{"formula": "a-P2Si2O9 on a GaN substrate", "xc": "r2SCAN with hybrid band edges", "remark": "a learned potential made the glass; this method failed a lab check: barrier for electrons", "electron injection barrier [eV]": 4.27}